Lu2TaNbO8 [Immm] by MACE-MPA-0 (machine-learned potential) (remark: doubtful: the cell and its end members may not have kept one structure) => ΔE_mix vs. Cmmm LuTaO4 and Cmmm LuNbO4 -1.594 meV/atom